Simulation summary

formula & case & functional & remark & E_sol (most stable site, per atom, vs. triplet S2 gas) [eV] \\
\hline
added sulfur atom in amorphous TaN & in one cell, at the most stable site, with nearby atoms Ta 2.45, Ta 2.50, Ta 2.55, Ta 2.61, N 2.67, Ta 2.69, N 2.73, Ta 3.06 Å away, without zero-point energy & DFT (r2SCAN) & not checked against measurements; a most stable site has a host atom moved to another place, and a lower one may have been missed; a learned potential made the glass & -1.82 \\